Computed values

Formula  Symmetry  System  Functional  Remark  Result
fourth transition state in the aqueous cleavage of the Si-O bond of SiF3-OB(OH)3⁻ (a cluster model of borosilicate glass) by HF with H3O⁺  -  3 further explicit waters, etchant at 1 mol/L, its parts already together, associative path; at this point: H transfer  ωB97M-V/SMD//B3LYP-D4  -  Si-O Wiberg bond order (bond to the leaving group) 0.40; IAO charge on the central Si atom 1.99 e; charge of the departing O atom in the intrinsic atomic orbital basis -0.73 e
low quartz (SiO2)  -  point defect P_O, charge 0, C1 symmetry, atom: the defect's P, with 2 Si as neighbours  PBEsol at r2SCAN's lattice  -  highest single-atom vibrational wavenumber with all other atoms frozen 428 cm-1
gaseous W(CO)(NO)  -  name: carbonyl(nitrosyl)tungsten  ωB97M-V without VV10//ωB97X-D3(BJ)  -  molecular dipole moment 5.64 D
an isolated pair of neutral Co and Ge atoms  -  lowest electronic state found, relative to the separate atoms  scalar-relativistic r2SCAN  not checked against measurements  interatomic potential at 0.6 Å 741.1 eV; interatomic potential at 0.7 Å 437.9 eV; interatomic potential at 0.8 Å 262.2 eV
Ir(111) (clean surface)  -  Ru atom (bonded to 4 O, and to Ir of the surface) of intact adsorbed RuO4, surface concentration Γ = 0.98 nm⁻²  r2SCAN ΔSCF on r2SCAN+rVV10 geometries  not checked against measurements; at best metastable, as a reacted form is lower; less sure for a transition metal in a compound  shift in Ru 3d5/2 core ionisation energy (binding energy plus adsorbate-free surface work function) relative to ruthenium attached to 4 O in RuO4 gas -7.77 eV; initial-state Ru 3d5/2 binding energy shift (vs. Ru bound to 4 O in gaseous RuO4, work function of the adsorbate-free surface added) -3.35 eV; core-hole screening part of ΔE_B(Ru 3d5/2) relative to Ru coordinated by 4 O in RuO4(g), with the adsorbate-free work function Φ added -4.42 eV
isolated neutral Sn–La atom pair  -  lowest-lying state found, central collision (b = 0), energy in the centre-of-mass frame  scalar-relativistic MP2  not checked against measurements; less sure, as one determinant describes the pair poorly  internuclear separation at closest approach for E = 1 eV 2.194 angstrom; internuclear separation at closest approach for E = 3 eV 2.086 angstrom; internuclear separation at closest approach for E = 10 eV 1.875 angstrom; internuclear separation at closest approach for E = 30 eV 1.615 angstrom
V_As near the interface of Al2O3 with cation-terminated In0.5Ga0.5As(001)  -  (2 Ga, 2 In)-coordinated site in In0.5Ga0.5As, d = 4.8 Å from interface 2, lower cation-terminated (001) face in contact with Al2O3  HISS  one site in one model; the defect moves or rebonds away from this site; includes a wider rearrangement of the stack; not converged with the cell's size; the same calculation in HSE06 missed its lab check  disproportionation energy U_eff for 2 D^q → D^(q+1) + D^(q−1), q = -2 -0.22 eV
β-Si3N4(0001) with 6.0 NH2 and 6.0 NH per nm²  -  band of the antisymmetric N-H stretch of weakly hydrogen-bonded NH2 bonded to Si (the lower in wavenumber of 2 such; one mode per cell) at the reacting site after the step Mo(CO)6 → Mo(CO)5* + CO, 1.5 nm² cell  rev-vdW-DF2  such values missed their lab check in r2SCAN+rVV10; the product may have lower forms  harmonic normal-mode frequency 3492 cm-1
wurtzite GaN alloyed with Zn at 2.08% of the metal sites and O at 2.08% of the non-metal sites  -  σ = 0, Ga47ZnN47O SQS (one configuration), homogeneous P reversal, wurtzite → h-BN-like → inverted wurtzite  PBEsol  not checked against measurements  energy barrier to polarisation reversal, ΔE_b 455.4 meV per formula unit; energy difference between the reversed and initial states at fixed dopant positions 0.0 meV per formula unit
LuSi  Cmcm, no. 63  0.2 at.% Si-rich  r2SCAN + transition-state theory with r2SCAN vibrations  this method missed its lab check on diffusion in compounds; a lower path may exist  E_a of the net-transport (non-tracer) diffusivity of Lu along a at 300 °C 2.13 eV; log10 of the mass-transport (non-tracer) diffusion coefficient of Lu along the a axis in cm²/s at 100 °C -34.3; log10 of the mass-transport (non-tracer) diffusion coefficient of Lu along the a axis in cm²/s at 300 °C -24.3; log10 of the mass-transport (non-tracer) diffusion coefficient of Lu along the a axis in cm²/s at 400 °C -21.5; D_0 of Lu along the a axis for net transport (not tracer diffusion) 3e-06 cm²/s; ΔV* for Lu diffusion ∥ a (net transport, not tracer) 1.18 atomic volumes
RuAl  Pm-3m  free-standing 1.9 nm thick (110) film, 9 atomic layers, with 7.9 H atoms/nm² adsorbed in an ordered layer on the top face, 300 K, current along [001], by projection on atomic spheres  r2SCAN  a slightly lower magnetic state may exist  fraction of the ballistic conductance carried by the adsorbed H atoms 0.1 %; layer-resolved ballistic conductance fraction (layer 1 from the top, mixed Al–Ru plane) 9.4 %; layer-resolved ballistic conductance fraction (layer 2 from the top, mixed Al–Ru plane) 9.3 %; layer-resolved ballistic conductance fraction (layer 3 from the top, mixed Al–Ru plane) 11.1 %; layer-resolved ballistic conductance fraction (layer 4 from the top, mixed Al–Ru plane) 11.6 %; layer-resolved ballistic conductance fraction (layer 5 from the top, mixed Al–Ru plane) 11.9 %
Ge–Si bond cleavage in GeH2(SiH3)-SiH3 (a cluster model of SiGe) by H3PO4 in aqueous solution  -  extra explicit H2O: 3, etchant: 1 mol/L, pathway: direct, no adduct  PBE0-D3(BJ)/SMD//B3LYP-D4  this method missed its lab check  Gibbs energy change ΔG for forming the prereaction complex from the separated reactants at 25 °C 29.5 kJ/mol; relative Gibbs energy of the TS at 25 °C (Ge-O formation, Ge-Si cleavage and 3 H transfers, separated reactants = 0) 179.5 kJ/mol; relative Gibbs energy of the post-reaction complex (25 °C, separated reactants as zero) 28.9 kJ/mol
(105)[010] symmetric tilt GB in C11b-structured MoSi2  -  -  PBEsol  not checked against measurements  GB energy 1.645 J/m^2
clean stepped Si(001)-2×1 with rebonded SB steps  -  reaction AsH3(g) → AsH2* + H* (dissociative adsorption) at two neighbouring rebonded atoms at a step's foot (bare Si and bare Si), periodic surface cell, 4.73 nm²  r2SCAN+rVV10  the steps were kept buckled, though a level form with spins is lower in some methods  d(As–Si) at the TS (bond formed) 2.94 angstrom; d(H–Si) at the TS (bond formed) 1.97 angstrom; transition-state interatomic distance of the As–H bond broken in the reaction 1.71 angstrom; lower bound on the magnitude of the imaginary frequency at the transition state 442 cm-1
a-SiBCN (8 at.% H, Si28B24N54C8H10 supercell)  -  reaction B-N + NH3 → B-NH2 + H-N of one molecule with one B-N bond, local geometry of one bond chosen for a low-lying saddle point: length 1.46 Å, target B attached to 1 N and 2 C, departing N attached to 1 B and 2 Si at 98° and 130° relative to the bond  r2SCAN on r2SCAN+rVV10 geometries  barely checked against measurements; the glass is a bond-switching model; this glass's gap and easiest reactions may be those of defects; probably about 0.2 eV too low, to judge by coupled cluster on molecules; the attacked bond doesn't fully break  ΔE‡ (relative to the separated gas molecule and glass) 0.21 eV; reaction barrier measured from the molecule's most stable state beside the bond 1.24 eV
MgO  -  migration of the In_Mg–V_Mg pair, path: the lowest for long-range travel, charge -1  PBEsol  a rival form or path lies close; not checked against measurements  minimum eigenvalue of ΔP_ij = P_ij(saddle) − ⟨P_ij(ground state)⟩, averaged over orientations, P being the elastic dipole tensor (positive for expansion) -4.9 eV; ΔP_2 (ΔP_1 ≤ ΔP_2 ≤ ΔP_3), principal values of the saddle-point elastic dipole minus the orientation-averaged ground-state dipole, positive = expansive -1.6 eV; ΔP_max, largest principal elastic dipole of the transition state after subtracting the orientation-averaged ground-state dipole (positive for dilatation of the crystal) 14.7 eV
interstitial O in amorphous In-Ga-Zn oxide (In:Ga:Zn = 1:3:2)  -  at a site where it rests at charge 0 as a peroxide ion, with O bonded to Ga at 1.87 Å, Zn at 2.03 Å, and O bonded to Zn at 2.13 Å, In at 2.20 Å  HISS  a learned potential made the glass; not checked against measurements, and a related check on crystals missed; a single hole may be bound too weakly; one site in one model; includes a lasting rearrangement of the glass  effective correlation energy U -0.86 eV
Al  Fm-3m, no. 225  N interstitial at the 1/2⟨110⟩ edge dislocation, b = 1/2⟨110⟩, line direction ⟨112⟩, slip plane (111), defect spacing of 9.8 Å along the line  PBEsol  the same calculation in r2SCAN missed its lab check  dislocation binding energy E_b (E_b > 0 means attraction) 0.34 eV
the reaction chain-C6* → CCCCC* + C* on Al-terminated θ-CuAl2(001)  -  chain-C6: a chain of bare carbon atoms  RPBE//rev-vdW-DF2  the surface itself rearranges  forward activation barrier from the adsorbed reactant 1.50 eV
SiH3F* → SiH2F* + H* on the Si-terminated C54-TiSi2(111) surface  -  -  harmonic transition-state theory on rev-vdW-DF2  this method missed its lab check on barriers; DFT didn't follow the whole path; the saddle is mainly another motion than the bond's breaking  log10(k_1/s⁻¹), forward step, T = 200 °C 10.0; log10(k_1/s⁻¹), forward step, T = 300 °C 10.5; log10(k_1/s⁻¹), forward step, T = 400 °C 10.8; lg(k_rev/s⁻¹) at 300 °C, site-normalised, unit coverages 8.9; log10 of the reaction probability per incident gas molecule at 300 °C -1.5
AlSb  -  point defect C_Al, charge state +1, free-carrier scattering neglected, defect concentration 1 × 10²⁰ cm⁻³  HSE06 (partly with r2SCAN force constants) + T-matrix and Boltzmann transport  the same calculation in r2SCAN missed its lab check on dopants that give free carriers; the defect's scattering is probably a little low  mean phonon scattering rate at 0.5 THz due solely to defect-induced IFC changes 0.021 ns⁻¹; mean phonon scattering rate at 1 THz due solely to defect-induced IFC changes 0.49 ns⁻¹; mean phonon scattering rate at 1.5 THz due solely to defect-induced IFC changes 7.4 ns⁻¹; mean phonon scattering rate at 2 THz due solely to defect-induced IFC changes 45 ns⁻¹; mean phonon scattering rate at 3 THz due solely to defect-induced IFC changes 86 ns⁻¹
SiC  P63mc  4H polytype, in tension along [10-11], other stresses relaxed  r2SCAN  -  shortest Si–C bond length at peak stress among bonds present in the unstrained crystal 1.86 angstrom; max. Si-C interatomic distance at max. stress (zero-strain neighbor list) 2.23 angstrom
Mo(110), with half a layer of O in threefold hollows (2×1)  -  C atom (in C3H9Si; bonded to 3 H and Si; one of 3 alike) of reacted SiMe3(OEt) (split into C3H9Si (on O) and C2H5O (on Mo)), coverage 0.89 per nm²  r2SCAN ΔSCF on r2SCAN+rVV10 geometries  its lab check passed, but had no case like this; other products may be lower  C 1s binding energy (referenced to the Fermi level, calibrated to one measured line) 284.14 eV
rutile (TiO2)  -  point defect Ba_Ti  HSE06  a further charge may be stable  highest thermodynamically stable charge state 0.00 e; lowest stable charge state -2 e
otherwise H-covered Si(001) with a (2×1) reconstruction  -  reaction Si2H6(g) → SiH3* + SiH3* (dissociative adsorption; SiH3 goes to the Si atom and SiH3 to the Ga atom) at the two atoms of one dimer (bare Si and bare Ga), periodic surface cell, 2.36 nm²  r2SCAN+rVV10  -  zero-point vibrational contribution to the activation energy out of the adsorbed precursor state -0.06 eV; ZPE contribution to the saddle-point energy relative to the separated reactants -0.03 eV; zero-point vibrational contribution to ΔE_ads in the pre-reaction state 0.03 eV; zero-point vibrational contribution to the energy of reaction, with the separated reactants as the zero of energy and the product as the final state -0.01 eV
isolated neutral Nb–Au atom pair  -  unrestricted formalism, lowest electronic state obtained  scalar-relativistic LDA  unlike r2SCAN's  N_α − N_β at R = 0.35 Å 0.00
ferroelectric orthorhombic (Pca2_1) Hf0.5Zr0.5O2 with 3.12% uncompensated oxygen vacancies (per O site)  -  ε_biax = 0%, (111) film, one Hf16Zr16O62 SQS, monodomain, axes: 1 long, 3 along P (P = 0 in fluorite)  r2SCAN+rVV10  not checked against measurements  stiffness tensor element c11 387 GPa; stiffness tensor element c22 386 GPa; stiffness tensor element c33 352 GPa; stiffness tensor element c23 122 GPa; stiffness tensor element c13 114 GPa; stiffness tensor element c12 154 GPa
GaN(10-10), with one NH2 on each top Ga and one H on each top N  -  etch step *NH + HCl(g) → Cl (on 1 Ga) + *NH-H (HCl splitting its H-Cl bond), 0.99 nm² cell  r2SCAN+rVV10  -  zero-point energy difference, product minus isolated reactants 0.16 eV
dissociation of adsorbed CH3C(O)O into adsorbed CH3CO and O on Cu(111)  -  -  harmonic transition-state theory on r2SCAN+rVV10//rev-vdW-DF2  the same calculation in rev-vdW-DF2 missed its lab check on barriers  log10(k_1/s⁻¹), forward step, T = 200 °C -6.2; log10(k_1/s⁻¹), forward step, T = 300 °C -3.0; log10(k_1/s⁻¹), forward step, T = 400 °C -0.7; lg(k_rev/s⁻¹) at 300 °C, site-normalised, unit coverages 9.7
COOH* → CO* + OH* on Si-terminated Mo5Si3(110)  -  -  RPBE//rev-vdW-DF2  not checked against measurements  Δ_rE for separately adsorbed species -1.07 eV
theta-TaN  P-6m2, no. 187  point defect V_N  r2SCAN  not checked against measurements  relaxation volume ΔV_rel -0.2 Å^3; strain derivative of the formation energy under tensile biaxial strain in the (001) plane 48 meV/%; ∂E_form/∂ε for [100] uniaxial loading with free lateral relaxation, tensile strain positive 17 meV/%
free-standing (-111) slab of monoclinic (P21/c) HfO2 with 6 cation layers  -  2×1 cell, bare, doped with 1 Si for Hf per 87 Å² cell, dopants in the second cation layer  r2SCAN+rVV10  not checked against measurements  reaction energy for Si doping from alpha-cristobalite, expelling monoclinic-phase HfO2 2.159 eV per Si; vacuum-level offset of the doped film minus that of the undoped film (dopant-side face relative to the opposite face) -0.05 eV